Compound; Space group; Case; Method; Remark; Ionization energy [eV]
MoWS3Se; Cm; two-dimensional (2D) nanosheet, layer count 1; DFT (LDA); doubtful; 5.69